First-principles data

Crystal; Case; Theory; Remark; Result
porous organosilicate glass (SiCOH) with a CH3:Si ratio of 2:3 (Si27C18O45H54 model); reaction Si-CH3 + H2O → Si-OH + CH4 of one molecule with one Si-CH3 bond, saddle-point configuration for a single 1.83 Å bond chosen for a low saddle-point energy, nearest neighbours 3 O and 1 C for the attacked Si, 3 H and 1 Si for the leaving C, angles to the bond at the latter 110°, 110° and 112°; r²SCAN+rVV10; the glass is a bond-switching model; "imaginary frequency ν‡ with the rest of the glass network frozen 1142 cm-1; r(Si_attacked–C_leaving) 2.17 angstrom; Si(attacked)–O(molecule) distance 1.82 angstrom; separation of the migrating hydrogen from the molecule-derived oxygen 1.25 angstrom; distance between the leaving-group carbon and the transferring hydrogen 1.35 angstrom"
non-crystalline HfAl2O5; reaction Al-O + H2O → Al-OH + H-O of one molecule with one Al-O bond, at one 1.75 Å bond picked as typical, with the attacked Al bonded to 4 O, and the leaving O to 1 Al and 2 Hf at angles of 96° and 126° to the bond, at the transition state; r²SCAN+rVV10; "a learned potential made the glass; other bonds change too; the attacked bond doesn't fully break"; "imaginary frequency ν‡ with the rest of the glass network frozen 831 cm-1; r(Al_attacked–O_leaving) 1.82 angstrom; Al(attacked)–O(molecule) distance 1.95 angstrom; separation of the migrating hydrogen from the molecule-derived oxygen 1.33 angstrom; distance between the leaving-group oxygen and the transferring hydrogen 1.15 angstrom"
Si28B6P4O75 glass (a borophosphosilicate with Si, B and P in the atomic proportions 14:3:2); reaction Si-O + NH3 → Si-NH2 + H-O of one molecule with one Si-O bond, transition state for attack on a representative 1.61 Å Si–O bond, attacked Si coordinated by 4 O, leaving O by 2 Si at 139° to that bond; r²SCAN+rVV10; "the glass is a bond-switching model; a higher saddle may lie on the way"; "imaginary frequency ν‡ with the rest of the glass network frozen 398 cm-1; r(Si_attacked–O_leaving) 2.14 angstrom; Si(attacked)–N(molecule) distance 1.80 angstrom; separation of the migrating hydrogen from the molecule-derived nitrogen 1.40 angstrom; distance between the leaving-group oxygen and the transferring hydrogen 1.10 angstrom"
amorphous Si42C10O64 cell representing H-free SiOC with 9 at.% C; reaction Si-C + HF → Si-F + H-C of one molecule with one Si-C bond, at one 1.98 Å bond picked for a low product, with the attacked Si bonded to 3 O and 1 C, and the leaving C to 4 Si at angles of 108°, 108° and 120° to the bond, at the transition state; r²SCAN+rVV10; the glass is a bond-switching model; "imaginary frequency ν‡ with the rest of the glass network frozen 213 cm-1; r(Si_attacked–C_leaving) 2.32 angstrom; Si(attacked)–F(molecule) distance 2.17 angstrom; separation of the migrating hydrogen from the molecule-derived fluorine 1.02 angstrom; distance between the leaving-group carbon and the transferring hydrogen 1.53 angstrom"
non-crystalline SiCN hydrogenated to 39 at.% H (cell formula Si36N22C28H54); reaction Si-N + H2 → Si-H + H-N of one molecule with one Si-N bond, at one 1.77 Å bond picked as typical, with the attacked Si bonded to 1 N and 3 C, and the leaving N to 3 Si at angles of 113° and 119° to the bond, at the transition state; r²SCAN+rVV10; "the glass is a bond-switching model; the highest of 2 saddles"; "imaginary frequency ν‡ with the rest of the glass network frozen 1065 cm-1; r(Si_attacked–N_leaving) 1.97 angstrom; Si–H distance (attacked atom to the molecule's attacking atom) 1.78 angstrom; distance between the molecule's attacking and transferred hydrogen atoms 1.23 angstrom; distance between the leaving-group nitrogen and the transferring hydrogen 1.16 angstrom"
hydrogenated a-SiC containing 42 atom % H (Si40C44H60 supercell); reaction Si-H + H2 → Si-H + H2 of one molecule with one Si-H bond, at one 1.47 Å bond picked for a low transition state, with the attacked Si bonded to 1 H and 3 C, and the leaving H to 1 Si, at the transition state; r²SCAN+rVV10; "the glass is a bond-switching model; other bonds change too"; "imaginary frequency ν‡ with the rest of the glass network frozen 1345 cm-1; r(Si_attacked–H_leaving) 1.72 angstrom; Si–H distance (attacked atom to the molecule's attacking atom) 1.76 angstrom; distance between the molecule's attacking and transferred hydrogen atoms 1.08 angstrom; distance between the leaving H and the transferred H 1.02 angstrom"
amorphous SiOCN containing 11 atomic percent hydrogen (modeled as Si40O40N18C10H14); reaction Si-C + H2 → Si-H + H-C of one molecule with one Si-C bond, at one 1.99 Å bond picked for a low transition state, with the attacked Si bonded to 2 O, 1 N and 1 C, and the leaving C to 4 Si at angles of 101°, 109° and 119° to the bond, at the transition state; r²SCAN+rVV10; "the glass is a bond-switching model; other bonds change too"; "imaginary frequency ν‡ with the rest of the glass network frozen 514 cm-1; r(Si_attacked–C_leaving) 2.75 angstrom; Si–H distance (attacked atom to the molecule's attacking atom) 1.74 angstrom; distance between the molecule's attacking and transferred hydrogen atoms 0.83 angstrom; distance between the leaving-group carbon and the transferring hydrogen 1.85 angstrom"
amorphous Al2O3; reaction Al-O + CH3OH → Al-OCH3 + H-O of one molecule with one Al-O bond, at one 1.81 Å bond picked as typical, with the attacked Al bonded to 4 O, and the leaving O to 4 Al at angles of 105°, 106° and 109° to the bond, at the transition state; r²SCAN+rVV10; "a learned potential made the glass; other bonds change too; a higher saddle may lie on the way"; "imaginary frequency ν‡ with the rest of the glass network frozen 743 cm-1; r(Al_attacked–O_leaving) 2.95 angstrom; Al(attacked)–O(molecule) distance 1.96 angstrom; separation of the migrating hydrogen from the molecule-derived oxygen 1.09 angstrom; distance between the leaving-group oxygen and the transferring hydrogen 1.34 angstrom"
amorphous SiBCN with 8% H (modelled as Si28B24N54C8H10); reaction B-C + HF → B-F + H-C of one molecule with one B-C bond, at one 1.59 Å bond picked for a low transition state, with the attacked B bonded to 2 N and 1 C, and the leaving C to 3 B and 1 Si at angles of 99°, 116° and 126° to the bond, at the transition state; r²SCAN+rVV10; the glass is a bond-switching model; "imaginary frequency ν‡ with the rest of the glass network frozen 715 cm-1; r(B_attacked–C_leaving) 1.72 angstrom; B(attacked)–F(molecule) distance 1.99 angstrom; separation of the migrating hydrogen from the molecule-derived fluorine 1.20 angstrom; distance between the leaving-group carbon and the transferring hydrogen 1.35 angstrom"
non-crystalline TiO2; reaction Ti-O + NH3 → Ti-NH2 + H-O of one molecule with one Ti-O bond, transition state for attack on a representative 1.82 Å Ti–O bond, attacked Ti coordinated by 5 O, leaving O by 2 Ti at 146° to that bond; r²SCAN+rVV10; "a learned potential made the glass; other bonds change too; the attacked bond doesn't fully break"; "imaginary frequency ν‡ with the rest of the glass network frozen 665 cm-1; r(Ti_attacked–O_leaving) 2.01 angstrom; Ti(attacked)–N(molecule) distance 2.30 angstrom; separation of the migrating hydrogen from the molecule-derived nitrogen 1.46 angstrom; distance between the leaving-group oxygen and the transferring hydrogen 1.12 angstrom"
a-C:H (36 at.% H, C96H54); reaction C=C + H2O → C(OH)-CH of one molecule with one C=C bond, at one 1.37 Å bond picked for a low product, with the attacked C bonded to 1 H and 2 C, and the double bond's other C to 3 C at angles of 108° and 127° to the bond, at the transition state; r²SCAN+rVV10; the glass is a bond-switching model; "imaginary frequency ν‡ with the rest of the glass network frozen 807 cm-1; distance from the attacked C to the double bond's other C 1.53 Å; C(attacked)–O(molecule) distance 1.55 angstrom; separation of the migrating hydrogen from the molecule-derived oxygen 1.07 angstrom; distance from the double bond's other C to the transferred H 1.78 Å"
non-crystalline HfSiO4; reaction Hf-O + H2O → Hf-OH + H-O of one molecule with one Hf-O bond, at one 2.01 Å bond picked for a low transition state, with the attacked Hf bonded to 6 O, and the leaving O to 1 Si and 1 Hf at an angle of 103° to the bond, at the transition state; r²SCAN+rVV10; "a learned potential made the glass; other bonds change too; the attacked bond doesn't fully break"; "imaginary frequency ν‡ with the rest of the glass network frozen 316 cm-1; r(Hf_attacked–O_leaving) 2.20 angstrom; Hf(attacked)–O(molecule) distance 2.46 angstrom; separation of the migrating hydrogen from the molecule-derived oxygen 1.16 angstrom; distance between the leaving-group oxygen and the transferring hydrogen 1.28 angstrom"
borosilicate glass with four B to 15 Si (modelled as Si30B8O72); reaction B-O + HF → B-F + H-O of one molecule with one B-O bond, at one 1.36 Å bond picked as typical, with the attacked B bonded to 3 O, and the leaving O to 1 B and 1 Si at an angle of 145° to the bond, at the transition state; r²SCAN+rVV10; "the glass is a bond-switching model; the attacked bond doesn't fully break"; "imaginary frequency ν‡ with the rest of the glass network frozen 869 cm-1; r(B_attacked–O_leaving) 1.52 angstrom; B(attacked)–F(molecule) distance 1.70 angstrom; separation of the migrating hydrogen from the molecule-derived fluorine 1.17 angstrom; distance between the leaving-group oxygen and the transferring hydrogen 1.20 angstrom"